We ran DFT-HSE06 on a neutral Sc-on-Bi antisite defect in Sc2Cu2Bi intermetallic (P4/mbm) (30 atoms/cell) and found that its D(E) averaged from about 0.4 eV below to about 0.4 eV above EF is 0.403 states/eV per atom.
When a neutral Ti-site vacancy (site 1 of 3) in zirconium titanium niobium nitride (Zr2Ti3NbN6) (Pmm2) (48 atoms/cell) is calculated with HISS, the D(E) averaged from about 0.4 eV below to about 0.4 eV above EF is 0.289 states/eV per atom.
We ran N12 on vanadium iridium selenide (VIr2Se6) (C2/m) and found that its D(E) averaged from about 0.4 eV below to about 0.4 eV above EF is 0.594 states/eV per atom.
When a F-on-N substitution (next to 3 Ta and 3 V) in tantalum niobium vanadium nitride (TaNbV2N4) (P-6m2) (sublattice concentration 1/16) is calculated with vdW-DF-cx, the D(E) averaged from about 0.4 eV below to about 0.4 eV above EF is 0.416 states/eV per atom, the DOS spin polarization near EF is 14.11 %, the M_tot per cell is 1.559 μB and the maximum site-projected spin moment is 0.587 μB.
When an O-on-N substitution (next to 6 Mo) in niobium molybdenum chromium nitride (NbMo2CrN4) (P3m1) (sublattice concentration 1/16) is calculated with DFT-r2SCAN, the D(E) averaged from about 0.4 eV below to about 0.4 eV above EF is 0.535 states/eV per atom.
We ran WC on indium tin antimonide (InSnSb) (F-43m) (remark: doubtful) and found that its D(E) averaged from about 0.4 eV below to about 0.4 eV above EF is 0.340 states/eV per atom.
We ran rVV10 on Ta6S11Br (P31m) (mid pair) and found that its D(E) averaged from about 0.4 eV below to about 0.4 eV above EF is 0.552 states/eV per atom.
When an Ag-on-Bi substitution (site 1 of 2) in monoclinic BaBiO3 (C2/m) (sublattice concentration 1/6) is calculated with DFT-HSE06, the D(E) averaged from about 0.4 eV below to about 0.4 eV above EF is 0.071 states/eV per atom.